First-principles data

Within r2SCAN on HSE06 geometries, interstitial ruthenium (Ru_i) in α-alumina [R-3c] (charge 0, spin 1, about S6 symmetry, nucleus: Ru with 2 Al at 2.20 Å and 6 O at 2.22 Å, part of the defect and with the most spin) (remark: transition-metal guests' couplings missed their lab check; the ground state is unsure; the orbital term is left out, and may be large) is found to have an A_iso(¹⁰¹Ru) of 139 MHz and a ¹⁰¹Ru anisotropic hyperfine constant b (A∥ = a + 2b) of 5.03 MHz.